Simulation summary

dimolybdenum carbide (space group Pbcn), N_{i} diffusion, at rest N takes a site of C and pushes that atom out / r2SCAN meta-GGA (remark: not checked against measurements; the lowest interstitial has a host atom off its site, which may take a high barrier to reach; in the undisturbed crystal it would dissolve less, bind to vacancies more strongly and perhaps move faster; reaching this path from the most stable site may cost more) / migration barrier for diffusion in three dimensions (without zero-point energy): 2.43 eV / migration barrier for diffusion in three dimensions (with zero-point energy): 2.45 eV
hafnium diboride (space group P6/mmm), H_{i} diffusion / RPBE on rescaled r²SCAN geometries (remark: not checked against measurements) / migration barrier for diffusion in three dimensions (without zero-point energy): 1.23 eV / migration barrier for diffusion in three dimensions (with zero-point energy from r2SCAN): 1.21 eV